{"compound": "Si–O bond-breaking reaction of the SiO2 model cluster Si(OSiH3)F2-OSiH3 with HF and AcOH in water", "system": "3 additional explicit water molecules, 1 M preassociated etchant, associative pathway", "method": "B3LYP-D4/C-PCM", "remark": "this method missed its lab check", "Gibbs energy rise at 25 °C (between the two points that set ωB97M-V's barrier) [kJ/mol]": 46.2}
{"compound": "the aqueous cleavage of the V-O bond of VO(OH)2-OVO(OH)2 (a cluster model of V2O5) by HF", "system": "3 further explicit waters, etchant at 1 mol/L, a path on which the metal first binds the new group", "method": "B3LYP-D4/C-PCM", "remark": "this method missed its lab check; the metal has fewer neighbors than in many solids, so may react far more easily than its film; the metal may hold too few waters; ωB97M-V's barriers on metals are below measured ones; forms with a further bridge, which can be much lower, were left out", "Gibbs energy rise at 25 °C (between the two points that set ωB97M-V's barrier) [kJ/mol]": 39.5}
{"compound": "low-k OSG Si-O scission by HF with H3PO4 (aqueous, cluster model Si(OSiH3)2(CH3)-OSiH3)", "system": "3 additional explicit water molecules, 1 M preassociated etchant, associative pathway", "method": "B3LYP-D4/C-PCM", "remark": "this method missed its lab check", "Gibbs energy rise at 25 °C (between the two points that set ωB97M-V's barrier) [kJ/mol]": 81.5}
{"compound": "aqueous oxidation of the Si-C bond of Si(OSiH3)3-CH3 (a cluster model of a low-k organosilicate) by peracetic acid", "system": "stepwise oxidative pathway, 1 M etchant, 3 added explicit waters", "method": "B3LYP-D4/C-PCM", "remark": "this method missed its lab check", "Gibbs energy rise at 25 °C (between the two points that set ωB97M-V's barrier) [kJ/mol]": 146.6}
{"compound": "aqueous cleavage of the B-O bond of [B(OH)F2-OSiH3]⁻ (a cluster model of borosilicate glass) by water", "system": "3 further explicit waters, in pure water, dissociative path", "method": "B3LYP-D4/C-PCM", "remark": "this method missed its lab check; rough, as its top isn't a saddle", "Gibbs energy rise at 25 °C (between the two points that set ωB97M-V's barrier) [kJ/mol]": 97.9}
{"compound": "aqueous cleavage of the Si-O bond of Si(OH)3-OCH3 (a cluster model of deposited SiO2) by water", "system": "in neat water with 3 additional explicit waters, associative route", "method": "B3LYP-D4/C-PCM", "remark": "this method missed its lab check", "Gibbs energy rise at 25 °C (between the two points that set ωB97M-V's barrier) [kJ/mol]": 94.9}
{"compound": "hydrolysis of the Ge–Si bond in the SiGe cluster model GeH2(OH)-SiH3 by H2O in aqueous solution", "system": "adduct-free direct route in pure H₂O, 3 explicit waters in addition to the reactants", "method": "B3LYP-D4/C-PCM", "remark": "this method missed its lab check; ωB97M-V's barriers for Ge and SiGe are far above those from measured etch rates", "Gibbs energy rise at 25 °C (between the two points that set ωB97M-V's barrier) [kJ/mol]": 176.0}
{"compound": "the aqueous cleavage of the Si-O bond of SiF3-OB(OH)2 (a cluster model of borosilicate glass) by acid hydrolysis with H3O⁺", "system": "3 further explicit waters, etchant at 1 mol/L, associative path", "method": "B3LYP-D4/C-PCM", "remark": "this method missed its lab check; a lower path may exist; probably too high, as the hydronium must stay beside the bond", "Gibbs energy rise at 25 °C (between the two points that set ωB97M-V's barrier) [kJ/mol]": 67.6}
{"compound": "the aqueous cleavage of the Si-O bond of SiF3-OSi(OH)3 (a cluster model of SiO2) by F⁻", "system": "3 further explicit waters, etchant at 1 mol/L, associative path", "method": "B3LYP-D4/C-PCM", "remark": "this method missed its lab check", "Gibbs energy rise at 25 °C (between the two points that set ωB97M-V's barrier) [kJ/mol]": 44.6}
{"compound": "OH⁻ attack on SiH2(OH)–OSiH3 (molecular model of HSQ) in water with cleavage of the Si–O bond", "system": "with 3 extra explicit water molecules and 1 M etchant, via an associative route", "method": "B3LYP-D4/C-PCM", "remark": "this method missed its lab check", "Gibbs energy rise at 25 °C (between the two points that set ωB97M-V's barrier) [kJ/mol]": 54.8}
{"compound": "the aqueous cleavage of the Si-O bond of Si(CH2NH2)(OH)2-OSiH3 (a cluster model of a low-k film or a silane's monolayer) by water (helped by H3PO4)", "system": "3 further explicit waters, etchant at 1 mol/L, associative path", "method": "B3LYP-D4/C-PCM", "remark": "this method missed its lab check", "Gibbs energy rise at 25 °C (between the two points that set ωB97M-V's barrier) [kJ/mol]": 73.5}
{"compound": "ethylenediamine-assisted Si–Ge hydrolysis step in the aqueous etching of SiGe (modeled by the Si(GeH3)(OH)2-GeH3 cluster)", "system": "with 3 extra explicit water molecules and 1 M etchant, via an associative route", "method": "B3LYP-D4/C-PCM", "remark": "this method missed its lab check; ωB97M-V's barriers for Ge and SiGe are far above those from measured etch rates", "Gibbs energy rise at 25 °C (between the two points that set ωB97M-V's barrier) [kJ/mol]": 42.9}
{"compound": "OH⁻-induced splitting of the Hf–O bond in a water-solvated hafnium silicate cluster (HfF3-OSi(OH)3)", "system": "hydrolysis in 1 M etchant with 3 extra explicit solvent waters", "method": "B3LYP-D4/C-PCM", "remark": "this method missed its lab check; rough, as its top isn't a saddle; the metal has fewer neighbors than in many solids, so may react far more easily than its film; the metal may hold too few waters; ωB97M-V's barriers on metals are below measured ones; forms with a further bridge, which can be much lower, were left out", "Gibbs energy rise at 25 °C (between the two points that set ωB97M-V's barrier) [kJ/mol]": 52.7}
{"compound": "aqueous cleavage of the Si-O bond of C6H18O3Si3 (SMILES C[Si]1(C)O[Si](C)(C)[O:2][Si:1](C)(C)O1, between its mapped atoms) by acid hydrolysis with H3O⁺", "system": "with 3 extra explicit water molecules and 1 M etchant, via an associative route", "method": "B3LYP-D4/C-PCM", "remark": "this method missed its lab check; probably too high, as the hydronium must stay beside the bond", "Gibbs energy rise at 25 °C (between the two points that set ωB97M-V's barrier) [kJ/mol]": 91.6}
{"compound": "hydrolysis of the Si–Ge bond in the SiGe cluster model Si(GeH3)3-GeH3 by H2O in aqueous solution", "system": "adduct-free direct route in pure H₂O, 3 explicit waters in addition to the reactants", "method": "B3LYP-D4/C-PCM", "remark": "this method missed its lab check; rough, as its top isn't a saddle; ωB97M-V's barriers for Ge and SiGe are far above those from measured etch rates", "Gibbs energy rise at 25 °C (between the two points that set ωB97M-V's barrier) [kJ/mol]": 147.2}
{"compound": "aqueous cleavage of the Hf-O bond of Hf(OH)3-OTi(OH)3 (a cluster model of doped or mixed HfO2) by HF with H3O⁺", "system": "route starting with metal binding of the new group, in 1 M pre-associated etchant with 3 extra explicit solvent waters", "method": "B3LYP-D4/C-PCM", "remark": "this method missed its lab check; rough, as its top isn't a saddle; the metal has fewer neighbors than in many solids, so may react far more easily than its film; the metal may hold too few waters; ωB97M-V's barriers on metals are below measured ones; forms with a further bridge, which can be much lower, were left out", "Gibbs energy rise at 25 °C (between the two points that set ωB97M-V's barrier) [kJ/mol]": 58.9}
{"compound": "aqueous cleavage of the Si-N bond of Si(OPO(OH)2)(OH)2-NHSiH3 (a cluster model of nitride in phosphoric acid) by H3PO4", "system": "with 3 extra explicit water molecules and 1 M etchant, via an associative route", "method": "B3LYP-D4/C-PCM", "remark": "this method missed its lab check; ωB97M-V's Si-N barriers are far below those from measured etch rates", "Gibbs energy rise at 25 °C (between the two points that set ωB97M-V's barrier) [kJ/mol]": 22.1}
{"compound": "the aqueous oxidation of the Si-Ge bond of SiH2(GeH3)-GeH3 (a cluster model of SiGe) by HO2⁻", "system": "3 further explicit waters, etchant at 1 mol/L, multistep oxidation", "method": "B3LYP-D4/C-PCM", "remark": "this method missed its lab check; ωB97M-V's barriers for Ge and SiGe are far above those from measured etch rates", "Gibbs energy rise at 25 °C (between the two points that set ωB97M-V's barrier) [kJ/mol]": 57.8}
{"compound": "aqueous cleavage of the Si-O bond of Si(CH3)3-OSi(OH)3 (a cluster model of a silylated oxide or low-k film) by water (helped by H2PO4⁻)", "system": "direct mechanism with no adduct intermediate, 3 additional explicit waters, etchant concentration 1 mol/L", "method": "B3LYP-D4/C-PCM", "remark": "this method missed its lab check", "Gibbs energy rise at 25 °C (between the two points that set ωB97M-V's barrier) [kJ/mol]": 104.6}
{"compound": "Si-Sn bond breaking by HF2⁻(aq) in SiGeSn modeled as a SiF3-SnH3 cluster", "system": "with 3 extra explicit water molecules and 1 M etchant, via an associative route", "method": "B3LYP-D4/C-PCM", "remark": "this method missed its lab check; rough, as its top isn't a saddle", "Gibbs energy rise at 25 °C (between the two points that set ωB97M-V's barrier) [kJ/mol]": 30.5}
{"compound": "Si–N bond rupture upon NH3 attack on the silicon nitride model compound SiF3-NHSiH3 in aqueous media", "system": "with 3 extra explicit water molecules and 1 M etchant, via an associative route", "method": "B3LYP-D4/C-PCM", "remark": "this method missed its lab check; ωB97M-V's Si-N barriers are far below those from measured etch rates", "Gibbs energy rise at 25 °C (between the two points that set ωB97M-V's barrier) [kJ/mol]": 56.3}
{"compound": "aqueous cleavage of the Si-O bond of SiF2-O in the ring SiF2O(SiH2O)3 (a cluster model of SiO2) by HF2⁻", "system": "with 3 extra explicit water molecules and 1 M etchant, via an associative route", "method": "B3LYP-D4/C-PCM", "remark": "this method missed its lab check", "Gibbs energy rise at 25 °C (between the two points that set ωB97M-V's barrier) [kJ/mol]": 31.7}
{"compound": "the aqueous cleavage of the Si-F bond of Si(OSiH3)3-F (a cluster model of fluorinated SiO2) by water (helped by H3PO4)", "system": "3 further explicit waters, etchant at 1 mol/L, associative path", "method": "B3LYP-D4/C-PCM", "remark": "this method missed its lab check", "Gibbs energy rise at 25 °C (between the two points that set ωB97M-V's barrier) [kJ/mol]": 71.1}
{"compound": "the aqueous cleavage of the Ti-O bond of Ti(OH)3-OTi(OH)3 (a cluster model of TiO2) by water (helped by NH3)", "system": "3 further explicit waters, etchant at 1 mol/L, hydrolysis", "method": "B3LYP-D4/C-PCM", "remark": "this method missed its lab check; the metal has fewer neighbors than in many solids, so may react far more easily than its film; the metal may hold too few waters; ωB97M-V's barriers on metals are below measured ones; forms with a further bridge, which can be much lower, were left out", "Gibbs energy rise at 25 °C (between the two points that set ωB97M-V's barrier) [kJ/mol]": 49.1}